First-principles data

Crystal, System, Theory, Remark, TS Al···C distance (bond cleavage) [Å], "Imaginary frequency of the transition state (magnitude, rigid slab) [cm⁻¹]", Transition-state net Bader charge of the adsorbate [e], ZPE correction to the forward barrier [eV]
dissociation step Al(CH3)2Cl(ad) → Al(CH3)Cl(ad) + CH3(ad) on Al/Ni-terminated NiAl(110) precovered with 22.4 × 10¹⁴ Ni atoms/cm², supercell area of 0.94 nm², rev-vdW-DF2, the surface itself rearranges, 2.85, 79, 0.53, -0.01
elementary step Al(C2H5)Cl* → AlCl* + C2H5* over Al/Cu-terminated CuAl2(101) (θ phase), -, rev-vdW-DF2, -, 2.60, 103, -0.09, -0.03
Al(acac)(CH3)2* → Al(acac)(CH3)* + CH3* on Rh(100), acac: acetylacetonate, rev-vdW-DF2, -, 2.78, 80, 0.27, -0.02